Simulation summary

Within r²SCAN, the (100) surface of Cu2ZnSiSe2S2 (C2) is found to have an E_vac − E_VBM of 4.86 eV.
Within r²SCAN, the (21-30) surface of PdBi (P63/mmc) is found to have a work function Φ of 4.33 eV.
CdHg4Sr (P-6, no. 174) was studied in r²SCAN, where its transport spin polarisation Pt (negative for minority spin) equals 0.00 %, its ħω_p (minimum over directions) equals 3.58 eV, its maximum plasma frequency over all directions equals 5.57 eV, its ρλ equals 20.2 10⁻¹⁶ Ω m², its ρλ along the best axis equals 12.9 10⁻¹⁶ Ω m² and its ρλ along the worst axis equals 28.1 10⁻¹⁶ Ω m².
Sn7TiMg8N16 (R-3m, no. 166) was studied in r²SCAN, where its shear modulus G equals 131 GPa and its Young's modulus of elasticity equals 317 GPa.